DFT results

Formula & Symmetry & Theory & Remark & Result \\
\hline
Sr₄SnPbO₈ & No. 12 & HSE06 & - & electron effective mass 0.51 electron masses \\
K3NaZn2Se4 & Cm & r2SCAN & without LO-TO splitting & highest zone-center phonon 227 cm⁻¹ \\